First-principles data

Crystal & System & Functional & Remark & Result \\
\hline
*CH$_2$CHCHC → *CHCHCHC + *H over Ir(111) & - & harmonic transition-state theory on r²SCAN+rVV10//rev-vdW-DF2 & the same calculation in rev-vdW-DF2 missed its lab check on barriers & decadic logarithm of the forward rate coefficient in s⁻¹ at 200 °C 9.6; decadic logarithm of the forward rate coefficient in s⁻¹ at 300 °C 10.1; decadic logarithm of the forward rate coefficient in s⁻¹ at 400 °C 10.6; base-10 logarithm of the per-site reverse rate constant in s⁻¹ at 300 °C and unit coverages 7.9 \\
bare Co(0001) & surface Co atom (bonded to 9 Co, and to Si of the adsorbate; level with the adsorbate-free surface's top heavy atom; one of 3 alike) beside reacted SiH2I2 (split into SiH (on Co), H (on Co) and 2 × I (on Co)), coverage 1.19 per nm² & PBEsol ΔSCF on r²SCAN+rVV10 geometries & its lab check passed, but had no case like this; other products may be lower; about the mean of a spin-split line & Co 2p3/2 core-level shift with respect to the substrate line -0.15 eV \\
V_O near the a-HfO$_2$/a-InGaZnO$_4$ interface & 1.5 Å into the amorphous HfO2 from interface 2, total charge 0, reaction: the O vacancy + H2 → 2 H on its cations & HSE06 & one path at one site in one model; not checked against measurements & apparent reaction barrier measured from the isolated neutral site and gaseous H$_2$ 1.32 eV; E$_{FS}$ relative to neutral site + H$_2$(g) 0.22 eV \\
the reaction CHCHCHC* → CHCHCH* + C* on Si-terminated tetragonal MoSi2(112) & - & RPBE//rev-vdW-DF2 & not checked against measurements; the surface itself rearranges & surface reaction energy ΔE, each adsorbate in its own cell 1.09 eV \\